{"compound": "VCoGe", "space_group": "P-43m, cubic", "method": "LDA", "remark": "doubtful: it includes the strain energy of another functional's geometry", "E_f [eV/atom]": -0.17}
{"compound": "K2TeO2F4", "space_group": "I4/m, tetragonal", "method": "SevenNet-l3i5 (machine-learned potential)", "E_f [eV/atom]": -2.11}
{"compound": "TiCu6Al", "space_group": "Pmm2, orthorhombic", "method": "PET-OMat-S (machine-learned potential)", "E_f [eV/atom]": -0.12}
{"compound": "TiWPt2Si2", "space_group": "P2_1/m, monoclinic", "method": "GGA-PBEsol", "E_f [eV/atom]": -0.71}
{"compound": "Ba2SnTeS6", "space_group": "Pmn2_1, orthorhombic", "method": "GGA-PBEsol", "E_f [eV/atom]": -1.02}
{"compound": "Ca3Au2AgIn3", "space_group": "P-62m, hexagonal", "method": "GGA-PBEsol", "E_f [eV/atom]": -0.60}
{"compound": "MgHgTe2", "space_group": "Aem2", "method": "r²SCAN", "E_f [eV/atom]": -0.61}
{"compound": "ordered Ge0.5Si3.5C", "space_group": "Imm2, orthorhombic", "method": "PET-OMat-S (machine-learned potential)", "E_f [eV/atom]": 0.18}